DFT results

Q: What does LAK on r2SCAN geometries give for a Zn atom (with a share of the trapped electrons; neighbours O at 1.99, 2.04, 2.04 and 2.19 Å; nearest metal In at 2.67 Å; 2.19 Å from the defect) at an O vacancy holding one H (charge -1; as H on metal; the missing O was bonded to 2 In, 1 Ga and 1 Zn; nearest metals In at 2.1 Å, Ga at 2.1 Å, Zn at 2.2 Å, In at 2.3 Å and Zn at 3.3 Å) in amorphous InGaZnO4 (remark: such values missed their lab check; a learned potential made the glass; it may ionize in a larger cell; metals trap two of the electrons, and in HSE06 such forms are almost never as stable as charge +1)?
A: The C_Q (e²qQ/h) of ⁶⁷Zn is 9.7 MHz and the EFG asymmetry parameter η is 0.45.